Simulation summary

Bi(N3)3 (P-1)
functional: r2SCAN meta-GGA
formation enthalpy: 0.59 eV per atom

MgBeTe₂ (No. 122)
functional: HSE06+D3
net spin moment: 0.00 μB/atom

Ag₃In(PO₄)₂ (No. 12), neutral V(Ag), Ag-rich limit
functional: r2SCAN meta-GGA
E_form: 0.80 eV

ordered Mg₀.₇₅Cd₀.₂₅S (No. 65)
functional: the RPA on the rivals' mixture (on r²SCAN's orbitals)
ΔE_RPA relative to the competing phase mixture: 39 meV/atom

AuRhTe4 (C2/m)
functional: r²SCAN+rVV10
formation enthalpy: -0.28 eV per atom

TaRu₂Be (No. 225)
functional: r2SCAN meta-GGA
density ρ: 12.04 g/cm^3
signed distance to the hull of all other phases (positive above): 64 meV/atom
atomization energy per atom: 6.50 eV per atom
total DOS at the Fermi energy: 0.76 per eV per atom

pyrite cobalt disulfide, (1 0 0) facet
functional: r2SCAN meta-GGA
E_vac − EF: 4.75 eV

calcio-olivine (dicalcium silicate)
functional: a fit to the RPA's screening (on r²SCAN's bands)
inverse screening length μ: 1.41 Å⁻¹

MgCdSeS (P3m1)
functional: HSE06 hybrid DFT
computed energy band gap: 2.42 eV

Ca₂Sn₂O₅Cl₂ (No. 139)
functional: r²SCAN+rVV10
formation enthalpy: -2.39 eV per atom

Cu₃Mo₂O₈(OH)₂ (No. 2)
functional: r²SCAN+U
formation enthalpy: -1.39 eV per atom

CaPtSi (No. 198), (5 2 0) facet
functional: r2SCAN meta-GGA
γ_surf: 1.30 J m⁻²

Cs₄Au₃ (No. 220)
functional: r2SCAN meta-GGA
bulk modulus: 11 GPa

BaPd₂SnSb (No. 11), (1 0 2) facet
functional: r2SCAN meta-GGA
E_vac − EF: 3.68 eV

HgNi2O4 (I41/amd)
functional: r²SCAN+U+rVV10
density ρ: 8.16 g/cm^3
signed distance to the hull of all other phases (positive above): 68 meV/atom

Zn3O(SO4)2 (P21/m)
functional: HSE06 hybrid DFT
computed smallest direct gap: 5.68 eV